Computed values

| compound | space group | theory | volume [Å³ per atom] |
|---|---|---|---|
| Cu5AuAgIn5 | Cm, #8 | SevenNet-l3i5 (machine-learned potential) | 19.3 |